Compound	Theory	Result
Σ13(510) molybdenum grain boundary	LDA (Quantum ESPRESSO, on a learned potential's structure, mesh ang: 45)	grain boundary excess energy 1.931 J/m²
Σ17(410) grain boundary in Cu (structure 2)	PET-MAD (a learned potential)	grain boundary excess energy 1.217 J/m²; excess volume ΔV/A 0.255 Å